Calculated properties

| formula | symmetry | functional | result |
|---|---|---|---|
| HgSO4·3H2O | Cc | r2SCAN+rVV10 | mean Bader basin volume (Hg) 19.4 Å³; mean Bader basin volume (H) 1.6 Å³; mean Bader basin volume (S) 3.6 Å³; mean Bader basin volume (O) 16.4 Å³ |
| orthorhombic LiTiON | #59 | r2SCAN shifted to the HSE06 gap | refractive index at 589 nm (along a) 3.00; refractive index at 589 nm (along b) 3.33; refractive index at 589 nm (along c) 2.52 |
| hexagonal titanium manganese phosphide (Ti6MnP2) | #189 | r2SCAN | elastic constant (C11) 273 GPa; elastic constant (C12) 103 GPa; elastic constant (C13) 91.1 GPa; elastic constant (C33) 188 GPa; elastic constant (C44) 102 GPa |
| tetragonal Ta-W-Ru compound Ta5W4Ru | #123 | r2SCAN | volume 16.6 Å³/atom |
| orthorhombic cesium potassium lithium bromide (CsK2LiBr4) | #63 | r2SCAN+rVV10 | hole mass (along a) 1.7 m_e; hole mass (along b) 21 m_e |
| rhombohedral Zr-Al compound Zr6Al7 | #166 | r2SCAN | bulk modulus 116 GPa |
| orthorhombic Sc-Ga-Al compound Sc5Ga6Al | #71 | r2SCAN | plasma frequency 3.08 eV; rms Fermi velocity 3.77 ×10⁵ m/s; resistivity times mean free path 21.1 ×10⁻¹⁶ Ω m²; lowest plasma frequency 2.31 eV; highest plasma frequency 3.60 eV; resistivity times mean free path along best axis 15.3 ×10⁻¹⁶ Ω m² |
| YAgSnTe3 | P21/m | r2SCAN+rVV10 | density 6.45 g/cm³ |
| Mg6Cu2In | Immm | r2SCAN | formation energy -0.08 eV/atom |
| Mg3Ni2Si | Fd-3m | r2SCAN | permittivity at 633 nm (ε1) -10; permittivity at 633 nm (ε2) 28 |
| monoclinic nickel manganese vanadium oxide (NiMnV2O7) | #5 | r2SCAN+U shifted to the HSE06 gap | refractive index at long wavelengths 2.29; electronic permittivity 5.23; refractive index at 589 nm 2.50; birefringence at long wavelengths 0.139; birefringence at 589 nm 0.224; onset of direct absorption at 1 per μm 2.49 eV |
| monoclinic Ti(TeO3)2 | #14 | r2SCAN | hole mass (at 21° from c) 2.2 m_e; hole mass (along b) 2.4 m_e; hole mass (at 21° from the normal to the bc plane) 3.7 m_e |
| VRuPt2 | P4/mmm | r2SCAN | states at Fermi level with spin-orbit coupling 0.69 per eV per atom; cohesive energy with spin-orbit coupling 5.69 eV/atom |
| tetragonal yttrium gold aluminum silicide (YAu4Al8Si) | #139 | r2SCAN | volume 18.3 Å³/atom |
| rhombohedral palladium silver silicide (Pd2AgSi4) | #166 | r2SCAN | field gradient Vzz (Pd) 3.39 ×10²¹ V/m²; field gradient's asymmetry (Pd) 0.00; quadrupole coupling size (Pd) 54.2 MHz; highest NQR line (Pd) 16.2 MHz; field gradient Vzz (Ag) -9.16 ×10²¹ V/m²; field gradient's asymmetry (Ag) 0.00 |
| La2Ru3Ge | R-3m | r2SCAN | interband ε2 (3 eV) 19; interband ε2 (5 eV) 9.7 |
| rhombohedral Ra2MgB6O12 | #148 | r2SCAN | energy above hull 0.0 meV/atom; cohesive energy 6.45 eV/atom; density 4.86 g/cm³; formation energy with spin-orbit coupling -2.837 eV/atom |
| monoclinic NaInP2O7 | #5 | r2SCAN | calculated band gap 4.68 eV |
| tetragonal calcium rhodium boride (CaRh4B4) | #86 | r2SCAN | field gradient Vzz (Ca) 3.25 ×10²¹ V/m²; field gradient's asymmetry (Ca) 0.00; quadrupole coupling size (Ca) 3.20 MHz; highest NQR line (Ca) 0.687 MHz; field gradient Vzz (Rh) 5.10 ×10²¹ V/m²; field gradient's asymmetry (Rh) 0.57 |
| KNdSiSe4 | P21 | r2SCAN+rVV10 | mean Bader basin volume (K) 22.0 Å³; mean Bader basin volume (Nd) 20.0 Å³; mean Bader basin volume (Si) 7.7 Å³; mean Bader basin volume (Se) 37.0 Å³ |
| Zr5Ir6Zn | Immm | r2SCAN | volume 17.0 Å³/atom |
| tetragonal potassium cerium copper fluoride (KCeCu2F8) | #97 | r2SCAN+U | electrons per atom (filled shells, K 3p) 6.0; band centre from the valence band top (filled shells, K 3p) -12.49 eV; electrons per atom (filled shells, Ce 5d) 0.9; band centre from the valence band top (filled shells, Ce 5d) -6.00 eV; electrons per atom (filled shells, Ce 4f) 1.1; band centre from the valence band top (filled shells, Ce 4f) -0.58 eV |
| Mg2Pd6P | Immm | r2SCAN | mean Bader charge (Mg) 1.62 e; mean Bader charge (Pd) -0.59 e; mean Bader charge (P) 0.31 e |
| tetragonal Sr-La-Bi compound SrLaBi | #139 | r2SCAN+rVV10 | site moments (La) 0.37 μB |
| CaNi6Ga4 | P-6m2 | r2SCAN | interband ε2 (0.5 eV) 81; interband ε2 (0.75 eV) 50; interband ε2 (1 eV) 39; interband ε2 (1.25 eV) 35; interband ε2 (1.5 eV) 26; interband ε2 (2 eV) 17 |
| Tl2BeCl4 | P21/m | r2SCAN+rVV10 | nearest neighbours (Be–Cl) 2.02 Å; nearest neighbours (Tl–Cl) 3.10 Å |
| BaCaCoO4 | P21/m | r2SCAN+U | formation energy -2.24 eV/atom |
| monoclinic potassium lutetium beryllium fluoride (KLuBeF6) | #11 | r2SCAN | electron density of states mass 0.60 m_e; effective density of conduction states at 300 K 1.2e+19 per cm³; distance to the next conduction band 0.96 eV; hole mass 25 m_e; hole density of states mass 18 m_e; effective density of valence states at 300 K 1.9e+21 per cm³ |
| LaYIrPd | F-43m | r2SCAN | mean Bader charge (La) 1.40 e; mean Bader charge (Y) 1.68 e; mean Bader charge (Ir) -1.88 e; mean Bader charge (Pd) -1.19 e |
| Zr10Sn3Sb3 | P-62m | r2SCAN | unscreened plasma energy of free electrons 2.47 eV; least unscreened plasma energy over polarisations 1.57 eV; lowest plasmon 16.80 eV; sunlight absorbed by an opaque piece 47 %; daylight through a 10 nm film 26 %; width of hyperbolic range 0.00 eV |
| orthorhombic Mg-In-Al compound Mg3InAl | #62 | r2SCAN | reflectance (450 nm) 85 %; reflectance (550 nm) 85 %; reflectance (633 nm) 85 %; reflectance (650 nm) 85 % |
| triclinic RbTaSiS5 | #2 | r2SCAN+rVV10 | bulk modulus 26 GPa |